Computed values

## Sr3ScTa2O9 (P-3m1)
r2SCAN results
width of the photon-energy range with hyperbolic dispersion: 0.00 eV
average interband contribution to Im(ε) in the 800–2500 nm range: 0.17

## La2NiZn3Ge4 (P-4m2)
r2SCAN results
width of the photon-energy range with hyperbolic dispersion: 0.00 eV
average interband contribution to Im(ε) in the 800–2500 nm range: 35